DFT results

Pb2Mn3O8 [#12]
functional: r2SCAN+U+rVV10
largest site-resolved magnetic moment: 2.63 μ_B
net magnetization: 0.62 T
ferromagnetic stabilization energy relative to the lowest competing magnetic order: 1 meV per magnetic atom

Cu16CdGa15Se16S15At [#1]
functional: r2SCANh
ρ: 5.20 g/cm3
formation energy ΔE_cp relative to the most competing phases: 23 meV per atom